DFT results

FePd6Ni2 in No. 69, -1.2% biaxial strain in the (001) plane / r2SCAN / magnetic moment per atom: 0.78 μB per atom
BaTi2AlO6 in No. 8, -2% uniaxial strain along [001] / HSE06 / computed energy gap: 1.66 eV
NaInS2 in No. 166 / LDA / computed minimum vertical band gap: 1.869 eV
Cu4BeZnGe2Se6Te2 in No. 6, +1.6% biaxial strain in the (001) plane / PET-OMat-S (machine-learned potential) / cell volume per atom: 23.5 Å^3/atom